Calculated properties

crystal & functional & remark & ΔG_ads (harmonic approximation, 200 °C, 10 Pa) [eV] & ΔG_ads (harmonic approximation, 300 °C, 10 Pa) [eV] & ΔG_ads (harmonic approximation, 400 °C, 10 Pa) [eV] \\
\hline
cyclic adsorbate cyclo[CH(CH2CH3)CH2CH2CH2CH2CH2] on a Mo(111) slab & r²SCAN+rVV10//rev-vdW-DF2 & the same calculation in rev-vdW-DF2 missed its lab check on binding energies & 0.27 & 0.52 & 0.77 \\
SiO adsorbed on Si-terminated hexagonal MoSi2(10-11) & rev-vdW-DF2 & this method missed its lab check on binding energies & -1.47 & -1.22 & -0.98 \\